We ran PBE on MgCdZnTe₃ in P3m1, no. 156 and found that its softest optical mode frequency at q = 0 (negative if unstable) is 19.76 cm-1. We ran r2SCAN on Cu3Au-type MnPt₃ (pressure: 3 GPa) and found that its softest optical mode frequency at q = 0 (negative if unstable) is 122.8 cm-1. We ran LDA on 1T-HfS2 in P-3m1 and found that its softest optical mode frequency at q = 0 (negative if unstable) is 153.9 cm-1. We ran PET-MAD-S 1.6+D3(BJ) (machine-learned potential) on antifluorite K₂Te and found that its softest optical mode frequency at q = 0 (negative if unstable) is 112.7 cm-1. We ran SevenNet-l3i5 (machine-learned potential) on an atomically thin sheet of TiSTe and found that its softest optical mode frequency at q = 0 (negative if unstable) is 89.38 cm-1. We ran PET-OMat-S (machine-learned potential) on TiAgGe in I4/mmm, no. 139 and found that its softest optical mode frequency at q = 0 (negative if unstable) is 49.77 cm-1. We ran SevenNet-l3i5 (machine-learned potential) on Ag₂CuAl in Pmm2, no. 25 and found that its softest optical mode frequency at q = 0 (negative if unstable) is 62.52 cm-1. We ran PBEsol on HfGeO₄ in I4̄m2, no. 119 and found that its softest optical mode frequency at q = 0 (negative if unstable) is 141.6 cm-1. We ran PBE on LiCrRu₂ in Fm3̄m, no. 225 (-1% (001) biaxial strain) and found that its softest optical mode frequency at q = 0 (negative if unstable) is 112.1 cm-1. We ran SevenNet-l3i5 (machine-learned potential) on Sc₅InN₆ in C2/m, no. 12 and found that its softest optical mode frequency at q = 0 (negative if unstable) is 123.3 cm-1. We ran PET-OMAD-S (machine-learned potential) on Ag₆ZnAl in P4/mmm, no. 123 and found that its softest optical mode frequency at q = 0 (negative if unstable) is 72.93 cm-1. We ran PET-OMat-S (machine-learned potential) on Na₂MoO₄ in Cmcm, no. 63 (in the unit cell of Na₂CrO₄) and found that its softest optical mode frequency at q = 0 (negative if unstable) is 29.41 cm-1. When Mg₂SnGeO₆ in R3, no. 146 is calculated with PBEsol, the softest optical mode frequency at q = 0 (negative if unstable) is 169.0 cm-1, the average electronic part of the relative permittivity is 3.767, the mean long-wavelength refractive index is 1.941 and the extraordinary minus ordinary refractive index is -0.101. We ran PBEsol on CoAgAl₂ in P4/mmm, no. 123 and found that its softest optical mode frequency at q = 0 (negative if unstable) is 90.53 cm-1. When ZrHfO₄ in I4̄m2, no. 119 (+1.5% (001) biaxial strain) is calculated with PBEsol, the softest optical mode frequency at q = 0 (negative if unstable) is 128.4 cm-1, the average electronic part of the relative permittivity is 4.325, the mean long-wavelength refractive index is 2.080 and the extraordinary minus ordinary refractive index is -0.031. We ran LDA on ZrMo2N3 in P6322 and found that its softest optical mode frequency at q = 0 (negative if unstable) is 126.9 cm-1. We ran SevenNet-0 (machine-learned potential) on MgSiO₃ in C2/m, no. 12 (under uniaxial strain of +2.25% in the [010] direction) and found that its softest optical mode frequency at q = 0 (negative if unstable) is 141.7 cm-1. We ran Stillinger-Weber (force field) on CdHgSeTe in R3m, no. 160 (pressure: 2 GPa) and found that its softest optical mode frequency at q = 0 (negative if unstable) is 52.37 cm-1. When Al₂AsSb in P3m1, no. 156 is calculated with PET-MAD-S 1.6 (machine-learned potential), the softest optical mode frequency at q = 0 (negative if unstable) is 63.51 cm-1. When AlAs (zinc-blende, F-43m) is measured, the electronic permittivity is 8.2. When wurtzite AlAs is calculated with PBEsol, the softest optical mode frequency at q = 0 (negative if unstable) is 67.08 cm-1 and the average electronic part of the relative permittivity is 9.543. When Cd₅S₂Se₂Te in I4̄m2, no. 119 is calculated with PET-OMat-S (machine-learned potential), the softest optical mode frequency at q = 0 (negative if unstable) is 31.48 cm-1. When Si₅C₄Ge in Cm, no. 8 is calculated with PET-OMAD-S (machine-learned potential), the softest optical mode frequency at q = 0 (negative if unstable) is 133.9 cm-1. When zinc blende MnN (-2% (110) biaxial strain) is calculated with r2SCAN, the softest optical mode frequency at q = 0 (negative if unstable) is 521.2 cm-1. When MgCdZnO₃ in P3m1, no. 156 (under uniaxial strain of -1.5% in the [11̄00] direction) is calculated with CHGNet 0.3.0 (machine-learned potential), the softest optical mode frequency at q = 0 (negative if unstable) is 46.06 cm-1.